Simulation summary

near-interface P–H complex (P on the Si site) in Si3N4/Si(001), at a depth of 1.2 Å in the Si from interface 1 / HSE06 (remark: one site in one model; not checked against measurements) / binding energy (positive = bound) relative to interstitial H located 8.5 Å into the Si, with the Fermi level at the Si valence band maximum 0.58 eV / binding energy relative to interstitial H at a depth of 8.5 Å in the Si (positive if bound) with the Fermi level at Si midgap 1.21 eV / H binding energy referenced to an interstitial site 8.5 Å inside the Si (Fermi energy at the CBM of Si, positive if favorable) 1.80 eV